NiCu3Te4 [#215]; r²SCAN; density of states N(E) averaged over approximately E_F ± 0.2 eV 0.633 states/eV per atom
MnV4 [#87]; PET-OMat-S (machine-learned potential); E_f -0.14 eV atom⁻¹
Ti3Co3GeSi2 [P-6], +1.5% uniaxial strain along [0001]; PBEsol; density of states N(E) averaged over approximately E_F ± 0.2 eV 0.722 states/eV per atom; ΔE vs. the undeformed cell 1.571 meV atom⁻¹; uniaxial stress (+ tensile, − compressive) 3.021 GPa
PtUGe [#189]; PET-OMat-S (machine-learned potential); E_f -0.54 eV atom⁻¹
In5PdY3 [#189]; PBEsol (remark: without LO-TO splitting); ω_max(Γ) 171 cm^-1
Ca4Cs4AsPSb2 [#40]; PET-OMat-S+D3(BJ) (machine-learned potential); volume 38.5 A^3/atom
SnGa2Rh2 [#164]; vdW-DF3-opt1; volume 17.1 A^3/atom
Ga2InB2As5 [#160]; MACE-MPA-0 (machine-learned potential); incompressibility 67 GPa